| compound | space group | system | functional | result |
|---|---|---|---|---|
| Sn2RuLa5 | - | film with its surfaces parallel to the (010) planes, thickness t ≈ 12 Å (ordered-cell indices), Y substitution at the outermost La sites | GGA-PBEsol | work function 3.19 eV |
| Ti2Rh3Cu | - | (10-10) film, about 7 Å thick ({211} on the underlying cubic axes), with Mn for the outermost Cu | HSEsol | computed electronic band gap 0.00 eV |
| monoclinic ZnPd2Sr | #12 | V(Zn)[0] (site 2 of 2), cell size N_atoms = 36 | r²SCAN+SOC | D(E) averaged from about 0.4 eV below to about 0.4 eV above E_F 0.331 states/eV per atom |
| tetragonal Ir3Fe | #123 | Pd(Fe), 1 out of 8 | HISS | D(E) averaged from about 0.4 eV below to about 0.4 eV above E_F 0.624 states/eV per atom; DOS spin polarization near E_F -1.21 %; largest local magnetic moment (spin contribution) 3.765 μ_B |